* Sr2SF2 (P-3m1): r²SCAN average volume per atom 20.7 A^3/atom
* F₆GePb (#148): r²SCAN net spin moment 0.00 μ_B/atom